Computed values

Task: estimate the DFT (PBEsol) result for Cu Σ5 (001) twist GB (fcc) with Ga (one impurity atom per 0.64 nm²) (remark: only its sign in r2SCAN was checked against measurements).
Answer: ΔW$_{sep}$ per solute atom (Rice-Wang), solute at the most stable site of either fracture surface, negative for embrittlement -0.27 eV